Compound	Symmetry	Method	Cohesive energy E_coh from ACFDT-RPA [eV atom⁻¹]
PbZr3O	Cmcm	the RPA on formation and cohesion (on r²SCAN's orbitals)	5.90